With RPBE//rev-vdW-DF2, we obtain for the gas-to-solid reaction forming one W(s) from WBr5(g) and 5/3 NH3(g), with 5/6 N2(g) and 5 HBr(g) as by-products (remark: this method missed its lab check, putting depositions too far uphill) an electronic reaction energy of 2.10 eV, a reaction free energy with each gas at 1 bar (200 °C) of -0.44 eV, a reaction free energy with each gas at 1 bar (300 °C) of -0.84 eV and a reaction free energy with each gas at 1 bar (400 °C) of -1.25 eV. With rev-vdW-DF2, we obtain for the reaction Ni(CH2CHCH2)2(g) + 4 SiH2I2(g) → NiSi2(s) + 2 SiI4(g) + 2 CH3CHCH2(g) + 3 H2(g) (remark: this method missed its lab check, putting depositions too far uphill) an electronic reaction energy of -3.07 eV, a reaction free energy with each gas at 1 bar (200 °C) of -3.85 eV, a reaction free energy with each gas at 1 bar (300 °C) of -4.03 eV and a reaction free energy with each gas at 1 bar (400 °C) of -4.21 eV. With optB88-vdW//rev-vdW-DF2, we obtain for the reaction 10 HfCp2Cl2(g) + 2 Si2Cl6(g) + 57/2 H2(g) → Hf5Si4(s) + 5 HfCl4(g) + 85/2 C2H2(g) + 15 CH4(g) + 12 HCl(g) (remark: this method missed its lab check, putting depositions too far uphill) an electronic reaction energy of 96.65 eV, a reaction free energy with each gas at 1 bar (200 °C) of 64.98 eV, a reaction free energy with each gas at 1 bar (300 °C) of 58.57 eV and a reaction free energy with each gas at 1 bar (400 °C) of 52.22 eV. With r²SCAN+rVV10//rev-vdW-DF2, we obtain for the reaction Ir(C2H4)2Cp(g) + 9/16 N2H4(g) → Ir(s) + 7/8 CpH(g) + 7/4 C2H4(g) + 9/8 HCN(g) + 15/16 H2(g) (remark: this method missed its lab check, putting depositions too far uphill) an electronic reaction energy of 1.44 eV, a reaction free energy with each gas at 1 bar (200 °C) of -1.23 eV, a reaction free energy with each gas at 1 bar (300 °C) of -1.70 eV and a reaction free energy with each gas at 1 bar (400 °C) of -2.17 eV. With optB88-vdW//rev-vdW-DF2, we obtain for the reaction 3 MoF6(g) + 7 SiH3CH3(g) → Mo3Si(s) + 6 SiF3CH3(g) + 21/2 H2(g) + CH3(g) (remark: this method missed its lab check, putting depositions too far uphill) an electronic reaction energy of -18.99 eV, a reaction free energy with each gas at 1 bar (200 °C) of -23.25 eV, a reaction free energy with each gas at 1 bar (300 °C) of -24.06 eV and a reaction free energy with each gas at 1 bar (400 °C) of -24.89 eV. With RPBE//rev-vdW-DF2, we obtain for the reaction Co(iPr-dad)2(g) + 2 SiH4(g) → CoSi2(s) + 2 iPr-dad(g) + 4 H2(g) (iPr-dad: 1,4-diisopropyl-1,4-diazabutadiene) (remark: this method missed its lab check, putting depositions too far uphill) an electronic reaction energy of -1.68 eV, a reaction free energy with each gas at 1 bar (200 °C) of -3.72 eV, a reaction free energy with each gas at 1 bar (300 °C) of -4.11 eV and a reaction free energy with each gas at 1 bar (400 °C) of -4.50 eV. With r²SCAN+rVV10//rev-vdW-DF2, we obtain for the reaction Co(acac)2(g) + 1.269 Al(CH3)3(g) → Co(s) + 1.269 Al(acac)(CH3)2(g) + 0.6538 CHCCHCO(g) + 0.4038 CO2(g) + 1.904 CH4(g) (acac: acetylacetonate) (remark: this method missed its lab check, putting depositions too far uphill) an electronic reaction energy of -1.18 eV, a reaction free energy with each gas at 1 bar (200 °C) of -2.60 eV, a reaction free energy with each gas at 1 bar (300 °C) of -2.87 eV and a reaction free energy with each gas at 1 bar (400 °C) of -3.14 eV. Calculations on the reaction Ni(EtCp)2(g) → Ni(s) + 2 cyclo[C(CHCH3)CHCHCHCH](g) + H2(g) with optB88-vdW//rev-vdW-DF2 (remark: this method missed its lab check, putting depositions too far uphill) yield an electronic reaction energy of 1.38 eV, a reaction free energy with each gas at 1 bar (200 °C) of -0.32 eV, a reaction free energy with each gas at 1 bar (300 °C) of -0.61 eV and a reaction free energy with each gas at 1 bar (400 °C) of -0.90 eV.